DFT results

When substitutional F on the Se site in 2H-WSe₂ is calculated with hybrid DFT (HSE06) (remark: unreliable, as a larger cell changes the relaxation energy greatly; this method missed its lab check on levels), the mean phonon energy of the q → q − 1 electron-capture transition with q = +1 is 20 meV.
We ran DD-RSH-CAM on substitutional Ta on the Ge site in zinc-blende Ge₀.₅Si₀.₅ (remark: unreliable, as a larger cell changes the relaxation energy greatly) and found that its mean phonon energy of the q → q − 1 electron-capture transition with q = 0 is 30 meV.
When a Ba substitutional in diamond-cubic Ge [Fd3̄m] is calculated with hybrid DFT (HSE06) (remark: an unsure finite-size correction; not converged with the cell's size; a charge may not be stable; unreliable, as a larger cell changes the relaxation energy greatly; this method missed its lab check on levels), the mean phonon energy of the q → q − 1 electron-capture transition with q = 0 is 16 meV.
When substitutional Ta on the Ge site in alpha-GeSe [Pnma] is calculated with r2SCAN+rVV10 with HSE06 band edges (remark: unreliable, as a larger cell changes the relaxation energy greatly), the mean phonon energy of the q → q − 1 electron-capture transition with q = +1 is 9 meV.